Computed values

r²SCAN+D4 gives TiI2F2 (space group R3, rhombohedral) a density of 4.07 g/cm³.
DFT (r2SCAN) predicts that CuCd2InSe4 (space group I-42m, tetragonal) has a density of 5.60 g/cm³, a formation energy with respect to competing phases of 9 meV atom⁻¹ and a cohesive energy Ec of 2.97 eV per atom.
r²SCAN+U predicts that Rb2NaMn3F12 (space group P-1, triclinic) has a density of 3.61 g/cm³ and a formation energy with respect to competing phases of -4 meV atom⁻¹.
DFT (r2SCAN) predicts that BaCl2·2H2O (space group C2/c) has a density of 3.14 g/cm³, a formation energy with respect to competing phases of -5 meV atom⁻¹ and a cohesive energy Ec of 3.87 eV per atom. When BaCl2(H2O)2 (phase not stated) is measured, the density is 3.097 g/cm³ (297 K, monoclinic).